Formula & Space group & System & Method & Volume [Å³ per atom] \\
\hline
ordered Mg$_{0.5}$Zn$_{0.5}$F$_2$ & Cmmm & biaxially strained by -1.5% in the (001) plane & revPBE & 12 \\
TaSi$_2$C$_3$ & P3m1 & - & DFT (PBE) & 12 \\